Calculations on AuGe5PtSn3 (space group P1) with DFT-PBE (remark: doubtful: it includes the strain energy of another functional's geometry) yield a mixing enthalpy with respect to C222 PtAuSn8 and C222 PtAuGe8 of 6.650 meV atom⁻¹.